| formula | space group | system | functional | remark | ionization energy [eV] |
|---|---|---|---|---|---|
| NpSeO5 | - | O-site N (NO) (site 3 of 3) in a sheet, 10% N doping | DFT-HSE06 | doubtful | 8.05 |
| MgIn2Po4 | I-42m | (1 0 1) face, 5.7 Å thick film | DFT (LDA) | - | 5.17 |
| chalcopyrite copper gallium telluride | - | (1 1 0) face, 8.5 Å thick film | DFT-r2SCAN | - | 4.88 |
| La2ZnCrO6 | R-3 | (11-20) surface, 8.3 Å film | HSEsol | - | 6.38 |
| RbNaZnS2 | C2/c | (1 0 0) face, 10.1 Å thick film | DFT (LDA) | - | 4.90 |
| TlCdSbBr6 | P312 | (11-20) face, 3.6 Å thick film | rev-vdW-DF2 | - | 6.51 |
| SrS3 (strontium trisulfide) | Aea2 | (1 0 0) face, 13.5 Å thick film | rSCAN | - | 4.68 |
| TlF (thallium(I) fluoride) | - | thin (010)-oriented layer, about 9 Å thick, with potassium in place of the outermost thallium | DFT-HSE06 | - | 5.37 |
| Sc2Se3 (scandium(III) selenide) | P2_1/m | (1 0 0) face, 13.0 Å thick film | DFT (LDA) | - | 6.69 |
| K2MgH4 | I4/mmm | (1 0 0) face, 10.0 Å thick film | DFT-HSE06 | - | 4.24 |
| NaCa3Bi2H | Immm | (1 0 0) face, 9.2 Å thick film | DFT-HSE06 | - | 2.88 |
| Cr2Ag2SbS6 | C2/m | (0 1 0) face, 16.1 Å thick film | HISS | - | 5.22 |
| lapieite (CuNiSbS3) | - | (0 1 0) face, 11.1 Å thick film | DFT-r2SCAN | - | 5.29 |
| LiBa2CuP2 | P-6m2 | (11-20) face, 4.3 Å thick film | r2SCAN+D3(BJ) | - | 2.11 |
| Mg2Cd2HgTe5 | Imm2 | (1 0 0) face, 4.6 Å thick film | MS0 | - | 5.67 |
| LaTlI | - | 2D form | DFT-r2SCAN | - | 4.13 |